Simulation summary

Q: What does GGA-PBEsol give for scheelite-type SrCrO<sub>4</sub>?
A: The Debye temperature from elastic constants is 383.5 K.

Task: estimate the r²SCAN result for Sn substituting for In in InTe [Fm-3m] (1 in 16).
Answer: cell length a 6.238 Å, ⟨d<sub>NN</sub>⟩ (dopant site, 6-fold coordination) 3.138 Å and lattice volume change on a per-atom basis 0.494 %